{"formula": "Al3Rh2Mn", "sg": "P4/mmm, tetragonal", "case": "(101) facet, 11.2 Å thick layer", "xc": "DFT-PBEsol", "computed E_gap [eV]": 0.00}
{"formula": "AlRuBa2O6", "sg": "Fm-3m, cubic", "xc": "DFT-PBEsol", "remark": "not the ground state", "computed E_gap [eV]": 0.00}
{"formula": "fcc Ir", "sg": "Fm-3m, cubic", "case": "(311) facet, 10.4 Å thick layer", "xc": "HSE03", "computed E_gap [eV]": 0.00, "expt.": "bulk Ir (fcc, Fm-3m): band gap = 0 eV (a metal, no gap)"}
{"formula": "Nb6AlSi2C3", "sg": "Cmcm", "xc": "WC", "computed E_gap [eV]": 0.00}
{"formula": "SnWS4", "sg": "P1, triclinic", "xc": "DFT-HSE06", "computed E_gap [eV]": 0.00}
{"formula": "Sc3Pd2Cu", "sg": "P4/mmm", "xc": "optB86b-vdW", "computed E_gap [eV]": 0.00}
{"formula": "layered hexagonal MoMgN2", "xc": "OFR2", "computed E_gap [eV]": 0.78}
{"formula": "PtRh2Ru", "sg": "I-4m2, tetragonal", "case": "(100) facet, 3.8 Å thick layer", "xc": "HSE03", "computed E_gap [eV]": 0.00}
{"formula": "elpasolite-type AlNaCs2F6", "xc": "DFT-HSE06", "computed E_gap [eV]": 9.01}
{"formula": "Ga2Pt2ScSr", "sg": "P-3m1, trigonal", "case": "(10-10) facet, 11.4 Å thick layer", "xc": "DFT-HSE06", "computed E_gap [eV]": 0.00}
{"formula": "CoCaS2", "sg": "Pmmn, orthorhombic", "xc": "DFT-HSE06", "remark": "doubtful: a missing or small moment may come from starting with too little spin, or none", "computed E_gap [eV]": 0.00}
{"formula": "BaSrCd2", "sg": "R3m", "xc": "SOGGA11", "computed E_gap [eV]": 0.00}
{"formula": "In4Zn2Se7S", "sg": "Pm, monoclinic", "xc": "HSE06+D3(BJ)", "computed E_gap [eV]": 0.48}
{"formula": "Mo4V", "sg": "C2/m, monoclinic", "case": "(010) facet, 8.7 Å thick layer", "xc": "r2SCAN+SOC", "computed E_gap [eV]": 0.00}
{"formula": "In3PdIr2Mg3", "sg": "P-62m, hexagonal", "xc": "DFT-HSE06", "computed E_gap [eV]": 0.00}
{"formula": "Ni3PtCo3", "sg": "P63/m, hexagonal", "xc": "DFT-HSE06", "computed E_gap [eV]": 0.00}
{"formula": "Zn3STe2", "sg": "Imm2, orthorhombic", "case": "(010) facet, 12.4 Å thick layer", "xc": "DFT-r2SCAN", "computed E_gap [eV]": 1.91}
{"formula": "Y4AuCu2Zn", "sg": "R-3m", "case": "(10-10) surface, 7.1 Å film", "xc": "DFT-HSE06", "computed E_gap [eV]": 0.00}
{"formula": "Ir2NiGe4", "sg": "C2/m", "case": "(001) surface, 11.1 Å film", "xc": "HISS", "computed E_gap [eV]": 0.00}
{"formula": "AlGa4La", "sg": "Cmcm, orthorhombic", "case": "(110) facet, 12.9 Å thick layer", "xc": "DFT-HSE06", "computed E_gap [eV]": 0.00}
{"formula": "PdSr2", "sg": "I4/mcm, tetragonal", "case": "(101) facet, 5.1 Å thick layer", "xc": "DFT-HSE06", "computed E_gap [eV]": 0.00}
{"formula": "PdPt4Co", "sg": "P4/mmm, tetragonal", "xc": "v2-sregTM", "computed E_gap [eV]": 0.00}
{"formula": "Cs2RbNa15As6", "sg": "P31m", "xc": "DFT-HSE06", "computed E_gap [eV]": 0.39}
{"formula": "NiPS", "sg": "P21/c, monoclinic", "case": "(100) facet, 11.0 Å thick layer", "xc": "DFT-r2SCAN", "computed E_gap [eV]": 0.00}